First-principles data

1. GdZn2 in Imma: DFT (r2SCAN) density 7.92 g/cm³, energy above competing phases -42 meV/atom, cohesive energy 2.72 eV/atom, states at Fermi level 0.71 per eV per atom
2. Sc5O7 in C2/m, (31-1) surface: DFT (r2SCAN) work function 1.36 eV
3. La3ZrPd12 in Im-3m: DFT (r2SCAN) net magnetic moment 0.00 μB per atom
4. Ca2W3O8 in Cm, (20-1) surface plane: r2SCAN+U (remark: perhaps lowered by a distortion) surface energy 1.23 J/m²